DFT results

r²SCAN run on MnZr3Se6 (R-3) finished: elastic stiffness C15 = 6.1 GPa
r²SCAN+rVV10 run on C20H31N8O11V3Zn2 (P1) finished: elastic stiffness C44 = 10.3 GPa, elastic stiffness C55 = 12.2 GPa, elastic stiffness C66 = 6.6 GPa, elastic stiffness C14 = -2.2 GPa, elastic stiffness C15 = 0.1 GPa, elastic stiffness C16 = -3.1 GPa
r²SCAN run on Pd13Ge2 (P-1) finished: elastic stiffness C44 = 69.7 GPa, elastic stiffness C55 = 46.4 GPa, elastic stiffness C66 = 43.0 GPa, elastic stiffness C14 = 0.8 GPa, elastic stiffness C15 = 36.2 GPa, elastic stiffness C16 = -19.6 GPa
r²SCAN run on ScCu5 (P6/mmm) finished: elastic stiffness C11 = 199 GPa, elastic stiffness C12 = 94.0 GPa, elastic stiffness C13 = 95.7 GPa, elastic stiffness C33 = 237 GPa, elastic stiffness C44 = 50.1 GPa